| Compound | Space group | System | Method | Result |
|---|---|---|---|---|
| Sc₂AlN₃ | C2/c | biaxially strained by +1.5% in the (100) plane, cell otherwise fixed | PET-MAD-S 1.6 (machine-learned potential) | E_strain 7.742 meV/atom; ⟨σ∥⟩ (tension positive) 7.653 GPa |
| Zr2CrSi6 | C222 | -3.6% biaxial strain in the (100) plane, other dimensions held | MACE-MPA-0 (machine-learned potential) | E_strain 55.76 meV/atom; ⟨σ∥⟩ (tension positive) -18.21 GPa |
| cubic MgTi₂O₄ | - | -0.8% (001) biaxial strain | PET-OMat-S (machine-learned potential) | E_strain 0.935 meV/atom; ⟨σ∥⟩ (tension positive) -1.541 GPa |
| zinc-blende HgTe | - | [001] axis strained uniaxially by +0.8% | MACE-MPA-0+D3(BJ) (machine-learned potential) | E_strain 0.137 meV/atom; stress along the uniaxial loading direction (positive for tension) 0.157 GPa |